Calculated properties

formula; symmetry; case; theory; result
GaAgV; P4/nmm, No. 129; -; GGA-PBEsol; "softest optical mode frequency at q = 0 (negative if unstable) 87.80 cm-1; 300 K lattice-scattering resistivity in the basal plane 11.96 μΩ cm; phonon-limited resistivity along the c axis at room temperature 154.9 μΩ cm; λ 0.305; average distance an electron travels between collisions at room temperature 8.674 nm"
In2GaP2As; P3m1; -; r²SCAN; "softest optical mode frequency at q = 0 (negative if unstable) 46.93 cm-1; average lattice thermal conductivity at room temperature 22.92 W/mK; lattice thermal conductivity κ_⊥ (normal to c) at room temperature 23.04 W/mK; phonon thermal conductivity along the c-axis at room temperature 22.67 W/mK; directionally averaged lattice thermal conductivity at room temperature without isotope scattering 23.08 W/mK"
ZrMnF6; Fm-3m, No. 225; cell parameters taken from MnTiF6; r²SCAN; softest optical mode frequency at q = 0 (negative if unstable) -132.1 cm-1
Zn2As2O7; C2/m, No. 12; -; r²SCAN; softest optical mode frequency at q = 0 (negative if unstable) -76.24 cm-1